First-principles data

- Hg2Ge2As3P (C2): DFT (r2SCAN) bulk modulus 64 GPa
- SnTi<sub>2</sub>O<sub>5</sub> (P2<sub>1</sub>/m): DFT (r2SCAN) calculated least direct gap 2.29 eV
- MoHfO<sub>4</sub> (P2<sub>1</sub>/c): r2SCAN+rVV10 formation energy -3.0 eV per atom
- Cu<sub>2</sub>S(102) (P4<sub>3</sub>2<sub>1</sub>2): the study of adsorption in HSE06 (starting from r2SCAN's structures) adsorption energy of C by HSE06 4.90 eV